Computed values

## CdZnSb3As (P2_1/c)
r²SCAN results
phonon thermal conductivity κ_ph in the direction where it is highest, from the Boltzmann equation with r2SCAN at 300 K: 5.15 W/(m K)

## Be2Si2AsP3 (C2)
r²SCAN results
phonon thermal conductivity κ_ph in the direction where it is highest, from the Boltzmann equation with r2SCAN at 300 K: 85.85 W/(m K)

## Li8ZrW6N12 (C2/m), temperature: 300
r²SCAN results
phonon thermal conductivity κ_ph in the direction where it is highest, from the Boltzmann equation with r2SCAN at 300 K: 47.37 W/(m K)
isotopically pure average lattice thermal conductivity at 300 K (r2SCAN, BTE): 34.04 W/(m K)
4-phonon to total scattering rate ratio for heat-carrying modes (phonon BTE, r2SCAN, 300 K): 3.1 %
phonon mean-free-path at a normalised accumulated thermal conductivity of 0.5 at 300 K (Peierls–Boltzmann equation, r²SCAN): 83.8 nm
r2SCAN-BTE κ_l ∥ a at 300 K: 47.36 W/(m K)
lattice contribution to the thermal conductivity along b at 300 K (Boltzmann transport, r2SCAN meta-GGA): 44.14 W/(m K)

## Mg2Al2Ta2O9 (P-3c1), temperature: 300
r²SCAN results
phonon thermal conductivity κ_ph in the direction where it is highest, from the Boltzmann equation with r2SCAN at 300 K: 8.20 W/(m K)
isotopically pure average lattice thermal conductivity at 300 K (r2SCAN, BTE): 6.72 W/(m K)
4-phonon to total scattering rate ratio for heat-carrying modes (phonon BTE, r2SCAN, 300 K): 2.6 %
phonon mean-free-path at a normalised accumulated thermal conductivity of 0.5 at 300 K (Peierls–Boltzmann equation, r²SCAN): 56.9 nm
r2SCAN-BTE κ_l ∥ a at 300 K: 5.86 W/(m K)
lattice contribution to the thermal conductivity along b at 300 K (Boltzmann transport, r2SCAN meta-GGA): 5.86 W/(m K)

## tritin tetroxide (Sn3O4) (P4_2/mbc), temperature: 300
r²SCAN results
phonon thermal conductivity κ_ph in the direction where it is highest, from the Boltzmann equation with r2SCAN at 300 K: 10.67 W/(m K)
isotopically pure average lattice thermal conductivity at 300 K (r2SCAN, BTE): 7.23 W/(m K)
4-phonon to total scattering rate ratio for heat-carrying modes (phonon BTE, r2SCAN, 300 K): 7.3 %
phonon mean-free-path at a normalised accumulated thermal conductivity of 0.5 at 300 K (Peierls–Boltzmann equation, r²SCAN): 89.7 nm
r2SCAN-BTE κ_l ∥ a at 300 K: 5.33 W/(m K)
lattice contribution to the thermal conductivity along b at 300 K (Boltzmann transport, r2SCAN meta-GGA): 5.33 W/(m K)

## indium(III) iodide (InI3) (P-3), temperature: 300
r²SCAN results
phonon thermal conductivity κ_ph in the direction where it is highest, from the Boltzmann equation with r2SCAN at 300 K: 0.45 W/(m K)
isotopically pure average lattice thermal conductivity at 300 K (r2SCAN, BTE): 0.43 W/(m K)
4-phonon to total scattering rate ratio for heat-carrying modes (phonon BTE, r2SCAN, 300 K): 13.0 %
phonon mean-free-path at a normalised accumulated thermal conductivity of 0.5 at 300 K (Peierls–Boltzmann equation, r²SCAN): 24.5 nm
r2SCAN-BTE κ_l ∥ a at 300 K: 0.45 W/(m K)
lattice contribution to the thermal conductivity along b at 300 K (Boltzmann transport, r2SCAN meta-GGA): 0.45 W/(m K)

## Sn3As4 (P-43m), temperature: 300
r²SCAN results
phonon thermal conductivity κ_ph in the direction where it is highest, from the Boltzmann equation with r2SCAN at 300 K: 9.81 W/(m K)
isotopically pure average lattice thermal conductivity at 300 K (r2SCAN, BTE): 10.20 W/(m K)
4-phonon to total scattering rate ratio for heat-carrying modes (phonon BTE, r2SCAN, 300 K): 9.1 %
phonon mean-free-path at a normalised accumulated thermal conductivity of 0.5 at 300 K (Peierls–Boltzmann equation, r²SCAN): 69.1 nm
r2SCAN-BTE κ_l ∥ a at 300 K: 9.81 W/(m K)
lattice contribution to the thermal conductivity along b at 300 K (Boltzmann transport, r2SCAN meta-GGA): 9.81 W/(m K)

## aluminum antimonate (AlSbO4) (Cmmm), temperature: 300, grain: 20
r²SCAN results
phonon thermal conductivity κ_ph in the direction where it is highest, from the Boltzmann equation with r2SCAN at 300 K: 58.71 W/(m K)
isotopically pure average lattice thermal conductivity at 300 K (r2SCAN, BTE): 45.36 W/(m K)
4-phonon to total scattering rate ratio for heat-carrying modes (phonon BTE, r2SCAN, 300 K): 3.0 %
phonon mean-free-path at a normalised accumulated thermal conductivity of 0.5 at 300 K (Peierls–Boltzmann equation, r²SCAN): 72.2 nm
r2SCAN-BTE κ_l ∥ a at 300 K: 47.51 W/(m K)
lattice contribution to the thermal conductivity along b at 300 K (Boltzmann transport, r2SCAN meta-GGA): 28.44 W/(m K)

## K3NaGa4O8 (P2_1)
r²SCAN results
phonon thermal conductivity κ_ph in the direction where it is highest, from the Boltzmann equation with r2SCAN at 300 K: 2.09 W/(m K)

## Ba2AuAs (R-3m)
r2SCAN+rVV10 results
phonon thermal conductivity κ_ph in the direction where it is highest, from the Boltzmann equation with r2SCAN at 300 K: 1.46 W/(m K)

## lithium aluminum selenide (LiAlSe2) (I-42d), temperature: 300
r2SCAN+rVV10 results
phonon thermal conductivity κ_ph in the direction where it is highest, from the Boltzmann equation with r2SCAN at 300 K: 14.32 W/(m K)
isotopically pure average lattice thermal conductivity at 300 K (r2SCAN, BTE): 12.56 W/(m K)
4-phonon to total scattering rate ratio for heat-carrying modes (phonon BTE, r2SCAN, 300 K): 12.0 %
phonon mean-free-path at a normalised accumulated thermal conductivity of 0.5 at 300 K (Peierls–Boltzmann equation, r²SCAN): 107.1 nm
r2SCAN-BTE κ_l ∥ a at 300 K: 10.54 W/(m K)
lattice contribution to the thermal conductivity along b at 300 K (Boltzmann transport, r2SCAN meta-GGA): 10.54 W/(m K)

## ordered Ga0.5Al0.5N (R3m), temperature: 300
r²SCAN results
phonon thermal conductivity κ_ph in the direction where it is highest, from the Boltzmann equation with r2SCAN at 300 K: 171.53 W/(m K)
isotopically pure average lattice thermal conductivity at 300 K (r2SCAN, BTE): 165.36 W/(m K)
4-phonon to total scattering rate ratio for heat-carrying modes (phonon BTE, r2SCAN, 300 K): 2.0 %
phonon mean-free-path at a normalised accumulated thermal conductivity of 0.5 at 300 K (Peierls–Boltzmann equation, r²SCAN): 247.3 nm
r2SCAN-BTE κ_l ∥ a at 300 K: 171.53 W/(m K)
lattice contribution to the thermal conductivity along b at 300 K (Boltzmann transport, r2SCAN meta-GGA): 171.53 W/(m K)

## Lu4HfGe2O12 (C2/m), temperature: 300
r²SCAN results
phonon thermal conductivity κ_ph in the direction where it is highest, from the Boltzmann equation with r2SCAN at 300 K: 14.08 W/(m K)
isotopically pure average lattice thermal conductivity at 300 K (r2SCAN, BTE): 12.98 W/(m K)
4-phonon to total scattering rate ratio for heat-carrying modes (phonon BTE, r2SCAN, 300 K): 3.1 %
phonon mean-free-path at a normalised accumulated thermal conductivity of 0.5 at 300 K (Peierls–Boltzmann equation, r²SCAN): 94.5 nm
r2SCAN-BTE κ_l ∥ a at 300 K: 12.66 W/(m K)
lattice contribution to the thermal conductivity along b at 300 K (Boltzmann transport, r2SCAN meta-GGA): 14.08 W/(m K)

## HfZr7O12S4 (P2_1)
r²SCAN results
phonon thermal conductivity κ_ph in the direction where it is highest, from the Boltzmann equation with r2SCAN at 300 K: 7.95 W/(m K)

## TiTaIrPtGe2 (Pmm2), temperature: 300
r²SCAN results
phonon thermal conductivity κ_ph in the direction where it is highest, from the Boltzmann equation with r2SCAN at 300 K: 24.30 W/(m K)
isotopically pure average lattice thermal conductivity at 300 K (r2SCAN, BTE): 23.51 W/(m K)
4-phonon to total scattering rate ratio for heat-carrying modes (phonon BTE, r2SCAN, 300 K): 2.8 %
phonon mean-free-path at a normalised accumulated thermal conductivity of 0.5 at 300 K (Peierls–Boltzmann equation, r²SCAN): 107.8 nm
r2SCAN-BTE κ_l ∥ a at 300 K: 24.02 W/(m K)
lattice contribution to the thermal conductivity along b at 300 K (Boltzmann transport, r2SCAN meta-GGA): 24.30 W/(m K)

## barium metasilicate (BaSiO3) (P-1), temperature: 300
r²SCAN results
phonon thermal conductivity κ_ph in the direction where it is highest, from the Boltzmann equation with r2SCAN at 300 K: 1.49 W/(m K)
isotopically pure average lattice thermal conductivity at 300 K (r2SCAN, BTE): 1.15 W/(m K)
4-phonon to total scattering rate ratio for heat-carrying modes (phonon BTE, r2SCAN, 300 K): 10.3 %
phonon mean-free-path at a normalised accumulated thermal conductivity of 0.5 at 300 K (Peierls–Boltzmann equation, r²SCAN): 11.4 nm
r2SCAN-BTE κ_l ∥ a at 300 K: 1.09 W/(m K)
lattice contribution to the thermal conductivity along b at 300 K (Boltzmann transport, r2SCAN meta-GGA): 1.05 W/(m K)